Relaxed structures from a DFT study of these cases:
- N on O's site with added H near the interface of amorphous SiO2 on amorphous InGaZnO4 (model 2)
- N on O's site near the interface of amorphous SiO2 on amorphous InGaZnO4 (model 2)

They can include metastable forms and reference structures, such as a clean host or a free molecule. Learned potentials proposed many of the starting structures, and made any amorphous part.

A periodic cell (Ga20HIn20NO149Si35Zn20, charge +2), relaxed in r2SCAN:
246
Lattice="11 0 0 0 11 0 0 0 26.7144" pbc="T T T"
In 8.334 5.67 -0.001
In 10.998 9.065 0.099
Zn 8.987 1.199 0.232
O 6.901 1.377 0.181
O 3.569 9.083 0.165
O 7.265 3.864 0.502
Zn 10.729 3.528 0.588
O 6.695 6.818 0.727
Zn 5.752 10.964 0.689
O 6.79 9.397 0.89
Ga 2.549 10.552 1.125
O 9.717 10.608 1.063
Zn 2.667 7.599 1.239
O 9.77 7.93 1.4
Zn 2.321 2.585 1.693
O 3.943 6.258 1.689
O 4.24 0.082 1.787
O 9.552 2.433 1.782
O 1.459 9.21 1.827
O 1 4.111 2.002
O 9.056 5.373 2.058
O 1.622 0.876 2.207
Zn 10.698 6.568 2.334
In 8.437 9.261 2.313
Zn 10.541 0.771 2.479
H 6.369 1.516 2.485
In 7.915 3.484 2.595
In 5.714 6.671 2.585
O 1.479 6.871 2.926
O 3.405 3.31 3.054
In 2.815 5.276 3.184
N 6.566 2.033 3.34
O 7.451 7.667 3.455
Ga 4.589 10.283 3.456
Ga 1.618 8.618 3.65
O 8.984 10.866 3.571
O 6.76 5.116 3.655
O 3.532 8.789 3.713
In 0.072 3.636 3.795
Ga 8.488 6.027 3.821
O 6.398 10.189 3.77
Zn 4.786 2.444 4.037
O 0.127 1.643 4.236
Zn 1.923 0.889 4.318
O 9.157 4.084 4.397
O 4.424 6.268 4.407
O 10.068 6.751 4.415
O 3.868 0.621 4.516
Ga 7.325 0.709 4.492
O 0.882 10.042 4.635
O 1.518 4.691 5.078
Zn 6.896 8.675 5.138
Zn 10.06 0.02 5.194
Ga 5.727 5.17 5.325
Ga 3.715 7.728 5.444
O 1.788 7.806 5.536
O 4.561 3.667 5.621
O 8.664 1.324 5.702
O 5.044 9.014 5.966
Ga 2.745 3.665 6.114
In 0.226 6.352 6.129
O 6.636 6.752 6.128
O 8.382 9.56 6.052
O 6.218 0.968 6.245
O 2.284 1.855 6.194
In 9.039 3.292 6.413
O 7.042 4.238 6.386
In 4.353 0.035 6.517
Ga 1.1 9.482 6.474
O 10.984 10.995 6.922
O 3.962 6.678 7.015
O 9.537 5.336 7.11
Zn 6.13 2.726 7.247
Ga 7.731 5.816 7.317
O 2.694 9.916 7.259
Zn 7.875 0.424 7.356
Ga 0.872 1.527 7.395
O 10.862 3.049 7.442
O 10.873 8.338 7.444
Zn 5.548 7.739 7.507
Ga 9.049 8.844 7.584
O 2.781 4.119 7.888
O 7.99 2.316 8.131
O 1.056 6.104 8.178
Ga 2.955 5.975 8.358
O 8.19 7.416 8.358
O 4.423 0.652 8.57
Zn 0.046 4.502 8.738
Zn 3.362 2.519 8.842
O 8.364 10.139 8.768
O 1.69 1.465 9.046
O 5.369 3.091 8.978
O 7.175 5.25 9.049
O 5.406 8.783 9.029
Ga 0.655 7.832 9.232
In 3.519 9.733 9.18
O 2.564 7.761 9.53
Ga 8.585 2.705 9.825
O 4.152 5.766 9.797
Ga 8.7 6.172 9.817
Ga 5.645 4.674 9.919
O 0.488 9.595 10.019
Zn 9.8 10.576 10.048
O 9.966 1.514 10.09
O 9.469 4.386 10.159
O 10.313 7.079 10.226
In 6.993 8.926 10.326
In 5.265 1.335 10.449
Ga 0.691 1.996 10.484
O 3.687 2.669 10.808
O 1.028 3.829 10.767
O 7.328 2.138 11.085
Ga 3.695 7.088 11.128
O 3.48 10.623 11.053
O 7.869 7.114 11.178
O 6.07 10.615 11.307
O 8.698 9.738 11.517
Ga 2.717 3.945 11.628
O 5.903 4.739 11.737
In 1.552 10.125 11.732
O 5.305 7.877 11.842
Zn 10.549 4.64 11.921
O 0.898 1.116 12.064
O 2.975 5.696 12.227
In 9.641 7.961 12.252
O 2.704 8.281 12.255
In 7.57 0.37 12.492
Zn 6.928 3.39 12.667
O 10.805 6.31 12.775
In 6.685 6.405 12.78
In 4.378 9.646 12.77
Zn 1.476 7.058 13.181
O 0.304 9.053 13.281
O 2.586 3.405 13.38
O 6.144 1.858 13.468
O 8.097 4.739 13.491
O 10.351 3.48 13.597
O 9.002 0.747 13.811
O 8.177 7.565 13.823
O 2.432 10.497 13.775
In 0.946 2.091 13.877
O 5.639 10.494 14.153
In 3.454 5.052 14.267
O 5.266 6.207 14.387
Si 1.132 9.855 14.472
Si 9.174 4.109 14.567
Si 5.601 1.007 14.754
O 0.166 0.077 14.969
Si 9.52 0.001 15.12
O 2.162 6.505 15.051
O 4.135 1.513 15.231
O 8.947 9.515 15.285
O 8.293 3.035 15.4
Si 8.168 8.115 15.35
O 4.021 8.233 15.577
O 1.637 2.495 15.707
O 9.838 5.043 15.731
Si 5.292 7.227 15.689
O 1.432 8.913 15.736
O 6.596 8.137 15.768
O 6.598 1.167 16.029
Si 2.519 7.765 16.039
Si 3.154 2.401 16.145
O 3.873 3.971 16.146
O 9.189 0.802 16.47
Si 7.986 1.875 16.481
O 8.883 7.268 16.502
O 5.079 6.214 16.932
Si 9.384 5.85 17.075
Si 4.641 4.739 17.423
O 2.55 7.509 17.613
O 3.142 1.93 17.672
O 5.904 3.877 17.848
O 8.198 5.088 17.867
O 7.986 2.442 17.986
O 10.535 6.153 18.167
O 0.727 0.777 18.426
Si 7.39 3.844 18.501
O 3.619 4.833 18.639
Si 2.004 1.758 18.805
Si 2.562 7.916 19.185
O 1.394 3.18 19.266
O 9.845 9.772 19.285
O 2.971 9.454 19.442
Si 10.837 0.046 19.586
Si 10.843 6.541 19.72
O 1.112 7.532 19.756
O 2.879 1.069 19.986
O 3.633 7.043 20.002
O 7.364 3.869 20.109
Si 3.788 5.453 20.139
O 9.912 1.127 20.388
O 0.126 5.146 20.516
O 9.681 7.416 20.456
Si 2.543 10.586 20.531
Si 9.283 8.979 20.633
O 0.946 10.496 20.646
Si 1.26 3.99 20.661
O 5.256 5.247 20.702
O 2.658 4.733 21.032
O 7.693 9.037 21.006
Si 6.5 4.471 21.343
Si 9.396 0.579 21.833
O 0.99 2.867 21.797
O 9.816 9.963 21.876
O 7.776 0.527 21.967
O 3.173 10.43 21.986
O 7.378 5.517 22.177
O 5.888 3.297 22.27
O 5.645 9.881 22.343
Si 7.237 9.999 22.259
O 10.052 1.509 22.979
Si 4.385 10.619 23.009
Si 0.473 2.266 23.189
O 4.813 1.139 23.324
O 9.618 4.95 23.389
O 8.886 7.381 23.393
Si 8.272 5.868 23.468
Si 5.284 2.647 23.594
O 7.81 9.678 23.759
O 1.398 1.221 24.047
O 3.944 3.393 24.195
O 0.5 3.486 24.247
O 0.917 6.033 24.297
Si 8.876 8.641 24.406
O 3.922 9.959 24.412
Si 10.778 4.893 24.483
O 6.424 2.754 24.759
O 7.503 5.598 24.84
O 3.189 7.385 24.822
O 10.278 9.225 24.901
Si 2.034 6.402 25.406
Si 4.01 8.673 25.372
O 5.586 8.289 25.45
Si 1.196 1.283 25.662
Si 3.448 3.553 25.719
O 8.188 8.081 25.81
O 2.736 4.988 25.933
O 10.218 4.913 26.036
O 10.769 1.833 26.203
O 2.361 2.389 26.28
O 1.525 10.832 26.304
Si 6.327 2.851 26.37
Si 6.749 8.159 26.531
O 1.29 7.182 26.62
O 4.738 3.193 26.689

A periodic cell (Ga20HIn20NO149Si35Zn20), relaxed in r2SCAN:
246
Lattice="11 0 0 0 11 0 0 0 26.7144" pbc="T T T"
In 8.37 5.689 0.057
In 10.978 9.037 0.085
O 3.563 9.064 0.147
Zn 8.992 1.159 0.243
O 6.896 1.368 0.159
O 7.272 3.864 0.5
Zn 10.724 3.495 0.61
O 6.697 6.817 0.724
Zn 5.757 10.967 0.722
O 6.781 9.39 0.881
O 9.716 10.552 0.991
Ga 2.525 10.538 1.118
Zn 2.667 7.576 1.243
O 9.744 7.841 1.34
Zn 2.312 2.576 1.736
O 3.96 6.253 1.699
O 4.221 0.062 1.774
O 9.533 2.401 1.766
O 1.449 9.179 1.81
O 0.983 4.103 2.011
O 9.049 5.335 2.085
O 1.602 0.862 2.156
In 8.475 9.248 2.281
Zn 10.701 6.552 2.354
Zn 10.54 0.741 2.459
H 6.341 1.53 2.47
In 7.923 3.467 2.614
In 5.721 6.681 2.605
O 1.483 6.849 2.945
O 3.432 3.326 3.043
In 2.837 5.277 3.214
N 6.56 2.025 3.333
O 7.461 7.665 3.454
Ga 4.566 10.286 3.459
Ga 1.625 8.604 3.645
O 8.942 10.826 3.556
O 6.755 5.113 3.675
O 3.531 8.777 3.706
In 0.082 3.634 3.823
Ga 8.484 6.016 3.841
O 6.363 10.181 3.763
Zn 4.794 2.45 4.058
Zn 1.911 0.848 4.269
O 0.157 1.658 4.258
Ga 7.355 0.681 4.448
O 9.16 4.091 4.414
O 4.43 6.283 4.426
O 10.063 6.753 4.426
O 3.844 0.634 4.492
O 0.909 10.029 4.618
O 1.527 4.676 5.108
Zn 6.871 8.697 5.126
Zn 10.082 0.11 5.162
Ga 5.724 5.172 5.349
Ga 3.709 7.74 5.465
O 1.785 7.796 5.547
O 4.55 3.683 5.624
O 8.626 1.357 5.667
O 5.02 9.029 5.98
In 0.234 6.353 6.13
O 6.642 6.751 6.143
O 8.298 9.581 6.108
Ga 2.75 3.643 6.154
O 6.17 0.974 6.255
O 2.36 1.821 6.293
In 9.033 3.262 6.423
O 7.037 4.237 6.414
In 4.291 0.092 6.514
Ga 1.08 9.494 6.464
O 10.979 10.984 6.937
O 3.966 6.685 7.035
O 9.545 5.323 7.132
Zn 7.852 0.401 7.303
Zn 6.15 2.7 7.277
Ga 7.729 5.805 7.334
O 2.68 9.898 7.264
Ga 0.886 1.495 7.42
O 10.886 3.032 7.425
O 10.858 8.331 7.442
Zn 5.556 7.76 7.502
Ga 9.038 8.848 7.584
O 2.785 4.128 7.919
O 8.04 2.287 8.141
O 1.057 6.112 8.188
Ga 2.962 5.97 8.371
O 8.196 7.413 8.37
O 4.411 0.629 8.591
Zn 0.008 4.513 8.681
O 8.364 10.136 8.793
Zn 3.332 2.509 8.867
O 5.394 3.074 9.007
O 1.659 1.436 9.094
O 7.185 5.25 9.078
O 5.407 8.743 9.068
Ga 0.652 7.825 9.226
In 3.53 9.724 9.173
O 2.566 7.755 9.549
Ga 8.596 2.711 9.819
O 4.162 5.764 9.815
Ga 8.71 6.181 9.823
Ga 5.645 4.653 9.924
O 0.496 9.583 10.029
Zn 9.828 10.582 10.021
O 9.951 1.515 10.183
O 9.49 4.393 10.157
O 10.325 7.076 10.245
In 7.033 8.955 10.299
In 5.271 1.346 10.427
Ga 0.687 1.998 10.524
O 3.68 2.638 10.849
O 1.037 3.818 10.836
O 7.346 2.164 11.104
Ga 3.695 7.09 11.131
O 3.488 10.597 11.062
O 7.876 7.129 11.186
O 6.094 10.631 11.314
O 8.73 9.744 11.526
Ga 2.736 3.918 11.658
In 1.563 10.118 11.736
O 5.896 4.745 11.757
Zn 10.576 4.68 11.915
O 5.297 7.868 11.874
O 0.909 1.104 12.102
O 2.979 5.689 12.237
In 9.657 7.952 12.251
O 2.7 8.27 12.278
In 7.639 0.408 12.434
Zn 6.916 3.394 12.675
In 6.685 6.419 12.774
In 4.396 9.65 12.755
O 10.772 6.303 12.86
Zn 1.465 7.04 13.162
O 0.3 9.071 13.296
O 2.599 3.415 13.431
O 6.188 1.833 13.487
O 8.078 4.739 13.531
O 10.342 3.467 13.608
O 8.163 7.584 13.836
O 2.445 10.493 13.799
O 8.993 0.727 13.852
In 0.954 2.104 13.891
O 5.604 10.469 14.195
In 3.473 5.077 14.259
O 5.285 6.217 14.417
Si 1.14 9.855 14.48
Si 9.174 4.1 14.574
Si 5.617 0.986 14.757
O 0.175 0.07 15.004
O 2.171 6.498 15.073
Si 9.533 10.985 15.147
O 4.162 1.533 15.233
O 8.973 9.498 15.344
O 8.299 3.03 15.428
Si 8.169 8.11 15.364
O 4.027 8.233 15.618
O 1.642 2.468 15.738
Si 5.302 7.236 15.713
O 9.852 5.016 15.753
O 6.603 8.149 15.811
O 1.435 8.91 15.751
O 6.605 1.144 16.049
Si 2.519 7.76 16.046
Si 3.168 2.409 16.138
O 3.88 3.982 16.154
O 9.199 0.792 16.498
Si 7.99 1.858 16.491
O 8.868 7.236 16.512
O 5.095 6.221 16.962
Si 9.396 5.832 17.081
Si 4.651 4.741 17.426
O 2.541 7.497 17.626
O 3.179 1.941 17.673
O 5.917 3.882 17.855
O 8.232 5.067 17.907
O 7.979 2.42 18.003
O 10.557 6.156 18.162
O 0.754 0.772 18.412
Si 7.398 3.828 18.514
O 3.632 4.824 18.649
Si 2.029 1.758 18.788
Si 2.571 7.906 19.191
O 1.408 3.175 19.259
O 9.871 9.763 19.263
O 2.982 9.445 19.443
Si 10.857 0.043 19.565
Si 10.854 6.532 19.718
O 1.128 7.518 19.781
O 2.898 1.065 19.974
O 3.647 7.037 20.008
O 7.361 3.851 20.123
Si 3.796 5.446 20.146
O 9.925 1.122 20.359
O 9.688 7.411 20.441
O 0.126 5.131 20.507
Si 2.558 10.586 20.524
Si 9.297 8.977 20.61
O 0.961 10.498 20.633
Si 1.264 3.978 20.658
O 5.259 5.236 20.721
O 2.657 4.731 21.032
O 7.705 9.039 20.972
Si 6.494 4.442 21.36
Si 9.404 0.578 21.806
O 0.997 2.847 21.782
O 9.829 9.964 21.845
O 7.783 0.525 21.923
O 3.191 10.435 21.975
O 7.363 5.472 22.216
Si 7.25 9.996 22.234
O 5.868 3.255 22.256
O 5.658 9.872 22.313
O 10.052 1.509 22.95
Si 4.402 10.598 23.008
Si 0.478 2.256 23.184
O 4.841 1.108 23.344
O 9.625 4.954 23.392
O 8.84 7.375 23.362
Si 8.269 5.854 23.497
Si 5.289 2.626 23.606
O 7.837 9.691 23.725
O 1.397 1.207 24.031
O 3.943 3.366 24.186
O 0.503 3.481 24.224
O 0.925 6.016 24.288
Si 8.879 8.63 24.389
O 3.927 9.917 24.385
Si 10.781 4.883 24.493
O 6.438 2.766 24.751
O 3.196 7.359 24.799
O 7.536 5.594 24.883
O 10.304 9.159 24.853
Si 2.042 6.384 25.401
O 5.586 8.264 25.434
Si 4.01 8.646 25.37
Si 1.201 1.264 25.657
Si 3.45 3.529 25.718
O 8.173 8.104 25.786
O 2.748 4.969 25.916
O 10.229 4.891 26.039
O 10.774 1.822 26.177
O 2.367 2.37 26.258
O 1.537 10.806 26.265
Si 6.343 2.852 26.372
Si 6.744 8.155 26.528
O 1.302 7.159 26.608
O 4.748 3.182 26.673

A periodic cell (Ga20HIn20NO149Si35Zn20), relaxed in r2SCAN:
246
Lattice="11 0 0 0 11 0 0 0 26.7144" pbc="T T T"
Zn 9.102 1.17 0.146
In 8.443 5.877 0.091
In 0.05 9.033 0.061
O 3.534 9.012 0.17
O 7.334 3.998 0.433
Zn 10.879 3.54 0.567
O 6.745 7.022 0.776
O 6.83 9.617 0.959
O 9.789 10.555 0.979
Ga 2.609 10.494 1.095
Zn 6.169 0.465 1.346
Zn 2.681 7.515 1.255
O 9.756 7.797 1.271
O 3.968 6.173 1.697
O 4.28 0.056 1.776
Zn 2.546 2.465 1.812
O 9.707 2.486 1.796
O 1.468 9.158 1.816
O 1.192 4.007 2.031
O 1.639 0.829 2.141
O 9.078 5.35 2.101
In 8.514 9.213 2.251
Zn 10.565 0.728 2.395
Zn 10.694 6.577 2.398
In 7.95 3.445 2.467
In 5.724 6.657 2.588
N 6.643 1.815 2.857
H 5.745 2.31 2.88
O 1.491 6.782 2.947
O 3.704 3.247 3.096
In 2.863 5.171 3.199
Ga 4.496 10.231 3.421
O 7.462 7.648 3.481
O 8.841 10.829 3.509
Ga 1.603 8.542 3.638
In 0.029 3.55 3.689
O 6.741 5.057 3.65
O 3.503 8.707 3.717
Ga 8.462 5.972 3.845
O 6.258 10.158 3.881
Zn 1.774 0.708 4.202
Ga 7.223 0.724 4.34
O 0.087 1.596 4.26
O 9.149 4.05 4.374
O 4.428 6.275 4.41
O 10.026 6.762 4.425
O 3.634 0.453 4.516
Zn 4.499 2.275 4.57
O 0.78 9.931 4.596
Zn 9.968 0.062 5.1
O 1.451 4.639 5.084
Zn 6.854 8.681 5.139
Ga 5.697 5.165 5.336
Ga 3.681 7.696 5.465
O 8.466 1.327 5.637
O 1.757 7.77 5.558
O 4.423 3.832 5.78
O 5.809 1.312 5.853
O 4.98 8.988 6.048
In 0.206 6.314 6.098
O 6.616 6.725 6.154
O 8.263 9.579 6.165
O 2.365 1.873 6.343
Ga 2.616 3.719 6.255
In 9.014 3.244 6.363
O 7.024 4.206 6.381
In 4.258 0 6.506
Ga 1.005 9.467 6.451
O 10.891 10.992 6.889
O 3.917 6.653 7.044
O 9.521 5.289 7.096
Zn 6.125 2.68 7.252
Ga 7.709 5.754 7.325
O 2.579 9.916 7.291
Zn 8.168 0.381 7.354
Ga 0.869 1.458 7.4
O 10.831 2.978 7.425
Zn 5.524 7.695 7.53
O 10.814 8.321 7.45
Ga 8.996 8.773 7.612
O 2.624 4.137 8.041
O 8.009 2.222 8.115
O 1.006 6.124 8.171
Ga 2.92 5.991 8.411
O 8.15 7.346 8.382
O 4.473 0.549 8.547
Zn 0.056 4.466 8.662
Zn 3.31 2.479 8.848
O 8.38 10.073 8.837
O 5.351 3.044 8.975
O 1.65 1.387 9.079
O 7.199 5.151 9.071
O 5.374 8.67 9.105
Ga 0.619 7.803 9.22
In 3.509 9.682 9.16
O 2.54 7.713 9.556
Ga 8.589 2.68 9.797
O 4.185 5.764 9.808
Ga 8.701 6.121 9.822
Ga 5.635 4.614 9.915
O 0.483 9.548 10.047
O 9.503 4.347 10.142
Zn 9.814 10.534 10.091
O 9.943 1.476 10.151
O 10.294 7.056 10.241
In 6.994 8.898 10.346
In 5.268 1.311 10.397
Ga 0.679 1.96 10.508
O 3.673 2.594 10.835
O 1.04 3.777 10.832
O 3.485 10.572 11.041
O 7.335 2.13 11.079
Ga 3.72 7.066 11.141
O 7.869 7.07 11.187
O 6.077 10.609 11.32
Ga 2.744 3.885 11.649
O 8.697 9.7 11.565
O 5.89 4.71 11.748
In 1.57 10.093 11.734
Zn 10.585 4.644 11.908
O 5.322 7.855 11.891
O 0.894 1.075 12.093
O 2.989 5.66 12.228
In 9.657 7.909 12.249
O 2.724 8.249 12.278
In 7.61 0.38 12.458
Zn 6.933 3.368 12.653
O 10.793 6.272 12.842
In 6.694 6.375 12.784
In 4.399 9.643 12.758
Zn 1.476 7.026 13.16
O 0.313 9.039 13.292
O 2.613 3.387 13.42
O 6.193 1.832 13.493
O 8.095 4.713 13.509
O 10.36 3.454 13.612
O 9.001 0.74 13.833
O 8.18 7.542 13.838
O 2.448 10.481 13.788
In 0.965 2.082 13.883
O 5.624 10.471 14.188
In 3.472 5.055 14.256
O 5.29 6.189 14.412
Si 1.143 9.839 14.473
Si 9.189 4.094 14.57
Si 5.627 0.986 14.765
O 0.175 0.056 14.985
O 2.181 6.487 15.069
Si 9.532 10.99 15.129
O 4.169 1.522 15.24
O 8.953 9.507 15.302
O 8.312 3.032 15.431
Si 8.18 8.103 15.353
O 4.041 8.221 15.589
O 1.652 2.458 15.729
O 9.858 5.031 15.737
Si 5.312 7.219 15.7
O 1.448 8.902 15.745
O 6.614 8.13 15.795
Si 2.536 7.754 16.038
O 6.616 1.149 16.054
Si 3.176 2.406 16.14
O 3.889 3.98 16.153
O 9.207 0.791 16.485
Si 8.003 1.863 16.496
O 8.903 7.263 16.511
O 5.107 6.215 16.954
Si 9.408 5.845 17.073
Si 4.662 4.739 17.429
O 2.574 7.51 17.618
O 3.189 1.96 17.678
O 5.925 3.876 17.861
O 8.224 5.083 17.869
O 7.999 2.434 18.005
O 10.559 6.151 18.169
O 0.777 0.794 18.416
Si 7.413 3.845 18.51
O 3.649 4.842 18.654
Si 2.045 1.783 18.801
Si 2.586 7.934 19.181
O 1.428 3.199 19.274
O 9.892 9.789 19.267
O 3.01 9.471 19.43
Si 10.887 0.061 19.575
Si 10.87 6.558 19.717
O 1.129 7.563 19.748
O 2.922 1.091 19.978
O 3.645 7.061 20.011
O 7.402 3.905 20.117
Si 3.826 5.473 20.148
O 9.969 1.153 20.364
O 9.702 7.435 20.442
O 0.173 5.171 20.519
Si 2.594 10.608 20.523
Si 9.314 9.004 20.617
O 0.997 10.511 20.634
Si 1.3 4.007 20.674
O 5.307 5.305 20.694
O 2.704 4.743 21.043
O 7.725 9.075 20.984
Si 6.511 4.473 21.354
Si 9.433 0.607 21.805
O 1.022 2.886 21.803
O 9.858 9.994 21.841
O 7.808 0.569 21.887
O 3.243 10.468 21.965
O 5.823 3.256 22.162
Si 7.277 10.048 22.241
O 7.364 5.456 22.28
O 5.691 9.885 22.357
O 10.087 1.518 22.961
Si 4.426 10.617 23.035
Si 0.503 2.281 23.202
O 4.894 1.12 23.376
O 9.662 5.061 23.417
O 8.794 7.461 23.369
Si 8.282 5.922 23.53
Si 5.319 2.659 23.56
O 7.902 9.807 23.726
O 1.453 1.246 24.033
O 3.972 3.381 24.16
O 0.479 3.499 24.243
O 1.018 6.009 24.271
Si 8.894 8.711 24.401
O 3.88 9.927 24.381
Si 10.823 4.935 24.508
O 6.514 2.916 24.633
O 3.298 7.343 24.82
O 10.358 9.161 24.84
O 7.59 5.703 24.94
Si 2.127 6.372 25.395
Si 4.037 8.682 25.392
O 5.63 8.423 25.478
Si 1.297 1.27 25.663
Si 3.54 3.522 25.713
O 8.183 8.28 25.825
O 2.815 4.953 25.924
O 10.29 4.955 26.063
O 10.875 1.839 26.194
O 2.473 2.353 26.269
Si 6.49 2.936 26.259
O 1.599 10.801 26.258
O 4.874 3.172 26.616
O 1.348 7.142 26.586
Si 6.764 8.39 26.599
O 7.14 1.475 26.672

A periodic cell (Ga20HIn20NO149Si35Zn20), relaxed in r2SCAN:
246
Lattice="11 0 0 0 11 0 0 0 26.7144" pbc="T T T"
In 8.413 5.882 0.084
In 0.031 9.035 0.084
Zn 9.06 1.134 0.194
O 3.507 9.007 0.15
O 7.296 3.998 0.416
Zn 10.735 3.54 0.55
O 6.716 7.023 0.759
O 6.853 9.629 0.98
Ga 2.632 10.493 1.102
O 9.787 10.55 1.062
Zn 2.675 7.519 1.232
O 9.733 7.78 1.279
Zn 6.125 0.498 1.376
Zn 2.389 2.556 1.672
O 3.945 6.158 1.678
O 9.632 2.417 1.783
O 1.465 9.174 1.812
O 4.308 10.949 1.814
O 1.055 4.087 1.96
O 1.722 0.837 2.146
O 9.081 5.281 2.072
In 8.504 9.196 2.309
Zn 10.697 0.73 2.365
In 7.866 3.379 2.441
Zn 10.701 6.55 2.368
In 5.715 6.572 2.553
N 6.497 1.831 2.892
O 1.491 6.823 2.932
O 3.455 3.238 3.075
In 2.806 5.191 3.176
H 7.158 1.259 3.413
O 7.478 7.512 3.443
Ga 4.605 10.183 3.47
O 6.727 4.977 3.614
Ga 1.663 8.581 3.621
In 0.013 3.598 3.682
O 3.565 8.671 3.714
O 8.976 10.647 3.713
Ga 8.485 5.863 3.816
Zn 4.901 2.292 3.914
O 6.383 10.016 3.879
Zn 2.024 0.857 4.243
O 0.228 1.639 4.162
O 9.115 3.971 4.379
O 4.416 6.156 4.42
O 10.059 6.632 4.411
O 3.942 0.543 4.544
O 1.018 10.017 4.625
Ga 7.559 10.942 5.035
Zn 10.29 0.185 5.098
O 1.519 4.591 5.058
Zn 6.742 8.334 5.101
Ga 5.719 5.019 5.292
Ga 3.685 7.614 5.456
O 1.767 7.731 5.544
O 4.608 3.493 5.607
O 8.736 1.177 5.862
O 4.987 8.883 6.015
Ga 2.767 3.545 6.072
In 0.247 6.268 6.1
O 8.095 9.391 6.077
O 2.331 1.744 6.248
O 6.568 6.596 6.158
O 6.277 0.776 6.394
In 9.044 3.187 6.386
O 7.059 4.131 6.375
Ga 1.105 9.429 6.459
In 4.345 10.949 6.536
O 0.013 10.914 6.939
O 3.923 6.591 7.043
O 9.543 5.249 7.114
Zn 6.091 2.645 7.223
Ga 7.718 5.703 7.322
O 2.688 9.826 7.291
Ga 0.898 1.439 7.423
O 10.869 2.958 7.435
O 10.827 8.286 7.416
Ga 9.008 8.808 7.543
Zn 7.943 0.535 7.629
Zn 5.498 7.644 7.553
O 2.777 4.045 7.845
O 8.025 2.382 8.202
O 1.036 6.062 8.192
O 8.18 7.353 8.308
Ga 2.925 5.862 8.361
O 4.392 0.587 8.592
Zn 10.949 4.474 8.641
Zn 3.323 2.464 8.843
O 8.402 10.075 8.798
O 5.38 3.027 8.981
O 1.655 1.394 9.104
O 7.157 5.223 9.076
O 5.392 8.708 9.074
Ga 0.637 7.798 9.213
In 3.506 9.687 9.2
O 2.544 7.723 9.569
O 4.118 5.701 9.815
Ga 8.684 6.182 9.8
Ga 8.594 2.738 9.886
Ga 5.619 4.602 9.915
O 0.501 9.56 10.032
Zn 9.837 10.549 10.065
O 9.934 1.496 10.181
O 9.483 4.407 10.172
O 10.291 7.086 10.229
In 6.983 8.925 10.344
In 5.239 1.319 10.431
Ga 0.676 1.98 10.518
O 3.674 2.636 10.831
O 1.03 3.796 10.84
O 7.331 2.155 11.128
Ga 3.668 7.067 11.122
O 3.49 10.586 11.08
O 7.857 7.115 11.175
O 6.085 10.623 11.323
O 8.703 9.733 11.536
Ga 2.73 3.908 11.653
O 5.881 4.726 11.747
In 1.559 10.107 11.743
Zn 10.583 4.681 11.912
O 5.284 7.855 11.862
O 0.896 1.091 12.101
O 2.961 5.678 12.241
In 9.647 7.943 12.243
O 2.698 8.26 12.291
In 7.615 0.401 12.46
Zn 6.896 3.388 12.693
O 10.77 6.306 12.85
In 6.675 6.398 12.766
In 4.376 9.629 12.787
Zn 1.458 7.038 13.177
O 0.287 9.07 13.295
O 2.607 3.397 13.424
O 6.166 1.833 13.502
O 8.072 4.739 13.521
O 10.341 3.476 13.606
O 9.001 0.756 13.839
O 8.152 7.581 13.82
O 2.435 10.488 13.804
In 0.948 2.103 13.886
O 5.606 10.469 14.202
In 3.462 5.065 14.26
O 5.278 6.205 14.405
Si 1.125 9.853 14.482
Si 9.171 4.108 14.569
Si 5.606 0.985 14.775
O 0.165 0.069 15.006
Si 9.521 0.005 15.139
O 2.166 6.49 15.077
O 4.147 1.52 15.251
Si 8.163 8.12 15.345
O 8.931 9.526 15.306
O 8.29 3.04 15.42
O 4.024 8.229 15.585
O 1.633 2.475 15.732
O 9.847 5.031 15.742
Si 5.297 7.228 15.699
O 1.426 8.902 15.745
O 6.601 8.136 15.801
Si 2.52 7.76 16.039
O 6.598 1.157 16.06
Si 3.157 2.414 16.144
O 3.875 3.985 16.155
O 9.19 0.808 16.493
Si 7.984 1.878 16.496
O 8.902 7.273 16.486
O 5.089 6.221 16.949
Si 9.39 5.857 17.066
Si 4.64 4.748 17.431
O 2.564 7.516 17.618
O 3.167 1.971 17.682
O 5.899 3.887 17.874
O 8.19 5.109 17.853
O 7.984 2.459 18
O 10.533 6.158 18.17
O 0.754 0.802 18.416
Si 7.394 3.868 18.506
O 3.621 4.86 18.651
Si 2.021 1.791 18.803
Si 2.565 7.943 19.18
O 1.405 3.207 19.276
O 9.868 9.794 19.267
O 2.988 9.481 19.421
Si 10.863 0.067 19.572
Si 10.85 6.567 19.716
O 1.106 7.576 19.739
O 2.897 1.1 19.981
O 3.618 7.071 20.02
O 7.398 3.933 20.113
Si 3.805 5.484 20.147
O 9.944 1.16 20.361
O 9.684 7.441 20.445
O 0.159 5.183 20.52
Si 2.57 10.614 20.519
Si 9.295 9.009 20.619
O 0.973 10.516 20.63
Si 1.281 4.015 20.677
O 5.29 5.316 20.682
O 2.689 4.746 21.044
O 7.707 9.074 20.988
Si 6.5 4.498 21.347
Si 9.406 0.614 21.801
O 0.999 2.896 21.806
O 9.837 10.003 21.841
O 7.782 0.571 21.884
O 3.222 10.461 21.957
O 5.82 3.276 22.154
Si 7.258 10.048 22.243
O 7.344 5.494 22.267
O 5.672 9.879 22.355
O 10.056 1.531 22.955
Si 4.407 10.619 23.023
Si 0.473 2.288 23.2
O 4.874 1.128 23.34
O 9.643 5.069 23.391
O 8.804 7.474 23.379
Si 5.302 2.663 23.54
Si 8.269 5.939 23.52
O 7.883 9.812 23.729
O 1.417 1.246 24.029
O 3.952 3.384 24.136
O 0.448 3.502 24.247
O 0.999 6.016 24.256
Si 8.882 8.727 24.411
O 3.864 9.94 24.374
Si 10.798 4.945 24.49
O 6.491 2.901 24.622
O 3.29 7.351 24.801
O 7.571 5.71 24.925
O 10.335 9.2 24.865
Si 2.111 6.385 25.375
Si 4.028 8.69 25.379
O 5.624 8.459 25.487
Si 1.261 1.266 25.658
Si 3.518 3.533 25.685
O 8.171 8.283 25.829
O 2.805 4.967 25.899
O 10.249 4.975 26.037
O 10.837 1.819 26.199
O 2.432 2.377 26.245
Si 6.458 2.927 26.248
O 1.59 10.814 26.272
O 4.841 3.17 26.595
O 1.333 7.149 26.57
Si 6.757 8.412 26.612
O 7.1 1.469 26.68
